Computed values

We ran HSE06 on monoclinic Ti₂VO₆ (C2/m) and found that its theoretical minimum direct band gap is 2.73 eV.
We ran r2SCAN on triclinic In₄GaO₆(PO₄) (P1̄) and found that its mass per unit volume is 5.84 g cm⁻³, its signed distance to the hull of all other phases (positive above) is 52 meV atom⁻¹ and its cohesive energy Ec is 4.75 eV/atom.
We ran r2SCAN+rVV10 on monoclinic Lu₂BiScS₆ (C2/m) and found that its formation energy per atom is -1.7 eV/atom.
We ran r2SCAN on the (1-10) surface of Zn17Ti15N32 (P1) and found that its surface formation energy is 1.5 J/m^2.
When half-Heusler TaPtGa is calculated with r2SCAN, the formation energy per atom is -0.7 eV/atom.
When tetragonal CaAg₂GeS₄ (I4̄2m) is calculated with r2SCAN, the total magnetic moment per atom is 0.0 μB per atom.
We ran r2SCAN on trigonal Zr₃FeAl₅ (P3̄m1) and found that its site magnetic moment (max.) is 2.57 μB, its magnetisation μ0M is 0.00 T, its absolute value of the spin polarization at EF is 0.00 % and its FM stabilisation energy against the most favourable competing order is -34 meV per magnetic atom.
When a (0 1 0) slab of monoclinic AcTaO₄ (P2₁/c) is calculated with r2SCAN, the surface formation energy is 0.6 J/m^2.
When triclinic Sr₄Hf₃Si(BO₃)₈ (P1̄) is calculated with r2SCAN+rVV10, the formation energy per atom is -3.2 eV/atom.
In experiments on Li2S (Fm-3m), the density is 1.66 g/cm³ and the cohesive energy is 250.8 kcal/mol (antifluorite). We ran r2SCAN on antifluorite Li₂S (Fm3̄m) and found that its mass per unit volume is 1.66 g cm⁻³, its signed distance to the hull of all other phases (positive above) is -790 meV atom⁻¹ and its cohesive energy Ec is 3.54 eV/atom.
We ran a learned potential, on a structure that the potential relaxed and DFT didn't on W9C8O2 (R-3m) and found that its volume after relaxation with a machine-learning interatomic potential instead of DFT is 10.46 Å³/atom, its formation energy from a machine-learning potential on its own relaxed structure without DFT relaxation is -0.468 eV/atom and its ML-potential decomposition energy (negative if stable, structure relaxed by the potential and not by DFT) is 17 meV atom⁻¹.
We ran r2SCAN+rVV10 on monoclinic MoSbAs₂₂Te₁₂Se₂₄ (Pm) and found that its formation energy per atom is -0.1 eV/atom.
We ran HSE06 on tetragonal MgVO₂ (P4/m) and found that its total magnetic moment per atom is 0.0 μB per atom.
We ran HSE06 on monoclinic BaCu₇HgIn₇O₁₆ (C2/m) and found that its total magnetic moment per atom is 0.0 μB per atom.
We ran r2SCAN on rhombohedral Sc₃ZrN (R3̄m) and found that its bulk modulus B is 89 GPa.
We ran r2SCAN+rVV10 on triclinic CsSe₄S₅ (P1̄) and found that its shear elastic modulus is 4 GPa and its Young's modulus E is 12 GPa.
We ran r2SCAN on orthorhombic CuInTiS₃ (Cmcm) and found that its total magnetic moment per atom is 0.0 μB per atom.
When rock salt CaS (Fm3̄m) is calculated with G0W0 with the Bethe-Salpeter equation (from r2SCAN), the G0W0-BSE energy of the first direct exciton is 5.03 eV and the theoretical electron–hole binding energy counted in the optical gap E_opt is 0.32 eV.
We ran r2SCAN on tetragonal Ba₂Sr₃Ni₂Sc₄Si₂O₁₀ (I4/mmm) and found that its mass per unit volume is 4.92 g cm⁻³, its signed distance to the hull of all other phases (positive above) is 21 meV atom⁻¹, its cohesive energy Ec is 5.99 eV/atom and its DOS at EF is 0.09 per eV per atom.
We ran r2SCAN on the (100) surface of Rh2Ir2Si3As (Pc) and found that its surface formation energy is 1.3 J/m^2.
When a (2 1 1) slab of cubic CuTcO₄ (P4̄3m) is calculated with r2SCAN+U+rVV10, the surface formation energy is 0.5 J/m^2.
We ran r2SCAN on the (100) surface of Li4Zn3S5 (P-4m2) and found that its surface formation energy is 0.6 J/m^2.
We ran the study of doping limits (r2SCAN, against HSE06's band edges) on orthorhombic Bi₂Al₄O₉ (Pbam) and found that its p-type Fermi-level pinning energy above the valence-band maximum is 0.60 eV and its depth of the n-type pinning level below the bottom of the conduction band is 0.77 eV.
When tetragonal ordered TlIn₀.₅Al₀.₅P₂ (I4̄) is calculated with r2SCAN+rVV10, the total magnetic moment per atom is 0.0 μB per atom.
In the lab, CsLuO2 (phase not stated) shows a density of 7.8 g/cm³. We ran r2SCAN on tetragonal CsLuO₂ (I4̄2d) and found that its mass per unit volume is 6.24 g cm⁻³, its signed distance to the hull of all other phases (positive above) is 19 meV atom⁻¹ and its cohesive energy Ec is 5.52 eV/atom.
We ran r2SCAN on trigonal BeWO₄ (P3₁21) and found that its mass per unit volume is 4.87 g cm⁻³, its signed distance to the hull of all other phases (positive above) is 44 meV atom⁻¹ and its cohesive energy Ec is 6.32 eV/atom.
We ran r2SCAN on trigonal CuMg₃₀GaV₁₆O₇₂ (P3) and found that its mean atomic volume is 10 Å³/atom.
When a (112̄1) slab of hexagonal LaRu₃B₂ (P6/mmm) is calculated with RPBE, the RPBE E_ads(N₂, molecular) is -0.92 eV.
When a (1 1 1) slab of tetragonal FeTa₂O₆ (P4₂/mnm) is calculated with r2SCAN+rVV10, the surface formation energy is 1.5 J/m^2.
We ran r2SCAN on a (2 1 0) slab of orthorhombic MgGeN₂ (Pna2₁) and found that its surface formation energy is 2.0 J/m^2.
When monoclinic Ba₆SrCuSn₈O₂₄ (Cm) is calculated with r2SCANh, the formation energy per atom is -2.3 eV/atom.
When orthorhombic WO₂ (Pbcn) is calculated with r2SCAN, the shear elastic modulus is 132 GPa and the Young's modulus E is 343 GPa.